Task: estimate the r²SCAN+rVV10 result for an N atom (in C3H8N; bonded to 2 C, and to Si of the surface; accepting an H bond from O) of reacted Hf(NEtMe)4 (split into C6H16HfN2 (on O and Si) and 2 × C3H8N (on Si)) on dehydrated a-SiO₂ (strained, exposed Si sites, 1.4 free OH nm⁻²) (adsorbed at a surface density of 0.69 × 10¹⁴ per cm²) (remark: one small patch, and a learned potential made the glass; the surface is metastable, as it has a lower form; other products may be lower).
Answer: length of the N–C bond 1.47 Å, N(adsorbate)-Si(surface) bond distance 1.75 Å, H···A contact length of the accepted hydrogen bond (D = O) 1.76 Å and vertical distance above the highest heavy atom of the adsorbate-free surface -0.2 Å

Q: What does r²SCAN+rVV10 give for an N atom (bonded to 2 C, and to Al of the surface) of intact adsorbed pyridine on clean α-Al₂O₃(0001) slab (adsorbed at a surface density of 0.73 × 10¹⁴ per cm²)?
A: The length of the N–C bond is 1.34 Å, the N(adsorbate)-Al(surface) bond distance is 1.95 Å and the vertical distance above the highest heavy atom of the adsorbate-free surface is 2.2 Å.

Task: estimate the r²SCAN+rVV10 result for an N atom (bonded to 2 C and Hf; one of 2 alike) of intact adsorbed HfCp(NMe2)3 on Ru(0001), with a quarter layer of O in hcp hollows (2×2) (coverage 0.99 per nm²).
Answer: length of the N–C bond 1.45 Å, length of the N–Hf bond 2.08 Å and vertical distance above the highest heavy atom of the adsorbate-free surface 3.7 Å